DFT results

Formula  Space group  System  Method  Remark  Result
YF3  P-3c1  F vacancy, site 12g at 0.07 0.37 0.92, in the growth that favours it most  r2SCAN with HSE06 band edges  further charges may be stable  formation energy with the Fermi level at midgap -1.98 eV
LiAlTe2  I-42d  Te vacancy, in the growth that favours it most  r2SCAN+rVV10 with HSE06 band edges  -  formation energy (charge +2, Fermi level at VBM) 0.30 eV; formation energy (charge +1, Fermi level at VBM) 1.43 eV; formation energy (charge 0, Fermi level at VBM) 1.97 eV; formation energy (charge -1, Fermi level at VBM) 4.55 eV; formation energy (charge -2, Fermi level at VBM) 7.20 eV
C8H4O4Sn  C2  (10-1) surface, ending in O over HO, from the bulk band edges  r2SCAN+rVV10  -  valence band maximum below the vacuum level 6.45 eV
hexagonal V₄GaC₃(10-10) surface  P6₃/mmc, no. 194  top layer Ga (out of V₂GaC₂), then 2 V (out of V₄C₂), 2 C (out of V₂GaC₂), V₂Ga (out of V₂GaC₂), V₂C₂ (out of V₄C₂), V₂C₂ (out of V₂GaC₂) and V₂GaC₂  r²SCAN  -  surface energy γ 2.02 J m⁻²
1T-titanium diselenide  -  single palladium impurity atom  r2SCAN+rVV10  it replaces Ti  E_sol at the solubility limit 0.43 eV; volume change -1.1 Å³ per solute atom
Zn2SnO4  P4122  O vacancy, site 8d at 0.01 0.26 0.76  DD-RSH-CAM  further charges may be stable  transition level ε(1+/2+) measured from the VBM 3.43 eV; transition level ε(1+/2+) measured down from the CBM 1.38 eV; transition level ε(0/1+) measured from the VBM 3.52 eV; transition level ε(0/1+) measured down from the CBM 1.29 eV
β-indium monoselenide  -  Hᵢ center, in the growth that favours it most  r2SCAN+rVV10 with HSE06 band edges  -  formation energy with the Fermi level at midgap 1.70 eV
Ba6NiPd  P-31c  (10-11) surface, ending in Ba over Ba and Ba  r²SCAN  -  work function Φ 2.27 eV
orthorhombic Ti₃Sn₇O₂₀  Cmmm, no. 65  Al(Sn) center, site 2c at 0.5 0 0.5  r2SCAN with HSE06 band edges  further charges may be stable  photoluminescence linewidth at room temperature for recombination of a conduction-band electron with the defect in charge state 0 0.68 eV
rhombohedral RbZn₂(BO₃)Cl₂  R32, no. 155  V(Zn) center  r2SCAN with HSE06 band edges  -  transition level ε(2−/1−) measured from the VBM 2.76 eV; transition level ε(2−/1−) measured down from the CBM 2.85 eV
β-sodium gallate  -  Mn(Ga) center  r2SCAN with HSE06 band edges  -  number of unpaired electrons in the +2 charge state 2; number of unpaired electrons in the +1 charge state 3; number of unpaired electrons in the 0 charge state 4; number of unpaired electrons in the -1 charge state 5
Ag2CdGeS4  Pmn21  (010) surface, ending in Ag2S2 over GeS  r²SCAN  -  scalar surface stress ½ Tr f (positive if tensile) 0.1 N/m